Calculated properties

CuBiO3 [Pnma], (100) surface, 9.9 Å film by MACE-MPA-0 (machine-learned potential) -> surface formation energy 0.3 J m-2
Ru3Rh (100) surface [Imm2], thickness t = 6.7 Å by DFT (PBEsol) -> surface formation energy 3.6 J m-2
BaSrAl2 [Cmcm] by r2SCAN meta-GGA -> heat of formation -0.2 eV per atom
Fe12B5Si [Immm], neutral antisite silicon on the iron sublattice (14-fold site), 36-atom cell, μi = μi(pure element) by r2SCAN meta-GGA (remark: doubtful: the cells may differ in a second way, such as a distortion that only some of them made, so their differences needn't come from the stated change) -> E_f 1.0 eV
La6Ir2CoAu [R3], palladium atom occupying a gold lattice site, on 1 of 4 sublattice sites by BEEF-vdW -> ΔE_sub -0.1 eV
MgPdAu6 [Fmmm], (110) surface, 4.7 Å film by PET-OMAD-S (machine-learned potential) -> surface formation energy 1.0 J m-2
Rb2WBr6 (111) surface [Fm-3m], thickness t = 6.0 Å by r2SCAN meta-GGA -> surface formation energy 0.1 J m-2
PtAgBi2 (10-10) surface [P-3m1], thickness t = 3.8 Å by optB88-vdW (remark: doubtful) -> work function φ 4.5 eV
orthorhombic copper zinc silicon sulfide, chromium atom occupying a zinc lattice site, on 1 of 4 sublattice sites by PET-OMat-S (machine-learned potential) -> ΔE_sub 1.1 eV
Au2Cu [I4/mmm] by r2SCAN meta-GGA -> heat of formation 0.0 eV per atom
LaCuGa (10-10) surface [P-62m], thickness t = 6.1 Å by DFT (PBEsol) -> work function φ 2.6 eV
Ca2MgAg3 [P-3m1], Na substituting for Ca (site 2 of 3), 1 in 12 by HSE06 hybrid DFT -> density of states within about 0.4 eV of the Fermi energy 0.432 states/eV per atom
Ti6Bi2N (0001) surface [P-3m1], thickness t = 19.2 Å by r2SCAN meta-GGA -> mean nearest-neighbour distance 2.272 Å, film thickness (nucleus to nucleus) 17.62 Å, minimum interatomic distance 2.045 Å
Hf2TiN3 [P21/m], sulfur atom occupying a nitrogen lattice site (next to 5 Hf and 1 Ti), on 1 of 12 sublattice sites by DFT (PBEsol) -> density of states within about 0.4 eV of the Fermi energy 0.361 states/eV per atom
IrAgBi2O8 [P2/m], Se substituting for Bi, 1 in 4 by OFR2 (remark: doubtful: it includes the strain energy of another functional's geometry) -> ΔE_sub 2.2 eV
SrIrIn2 (001) surface [Cmcm], thickness t = 4.0 Å by DFT (PBEsol) -> density of states within about 0.2 eV of the Fermi energy 0.788 states/eV per atom